First-principles data

AlTiO3 (space group No. 155) | DFT-PBE | energy of formation: -2.84 eV/atom
TiNi<sub>2</sub>Be<sub>3</sub> (space group P6/mmm) | DFT (r2SCAN) | density: 5.17 g/cm³ | cohesive energy: 4.64 eV/atom | states at Fermi level: 0.50 per eV per atom
TlBaI<sub>3</sub> (space group R3c) | HSEsol | net moment: 0.00 μB/atom
KNbS<sub>3</sub> (space group Cmcm) | HSEsol | volume: 26.6 Å³/atom
ZnIn3AsSe4 (space group P1) | hybrid DFT (HSE06) | calculated least direct gap: 1.66 eV
Li<sub>2</sub>Ni<sub>3</sub>RuO<sub>8</sub> (space group P1) | r2SCAN+U | net moment: 0.00 μB/atom
CsScSn<sub>2</sub>S<sub>6</sub> (space group C2/m) | DFT-PBE | net moment: 0.00 μB/atom
CaCl2 (space group P42/nmc) | DFT (r2SCAN) | electronic permittivity by r2SCAN: 2.96
Y<sub>3</sub>Cu<sub>3</sub>Sb<sub>4</sub> (space group I-43d) | G0W0 with the Wannier-Mott model (from r2SCAN) | energy of the lowest direct exciton by G0W0 and the Bethe-Salpeter equation: 0.77 eV
Ca<sub>2</sub>MgTeO<sub>6</sub> (space group P2<sub>1</sub>/c) | hybrid DFT (HSE06) | calculated least direct gap: 5.33 eV
V<sub>4</sub>O<sub>2</sub>NH (space group Pm) | DFT (r2SCAN) | energy of formation: -1.35 eV/atom
K2FeSe2 (space group Ibam) | DFT (r2SCAN) | calculated band gap: 1.28 eV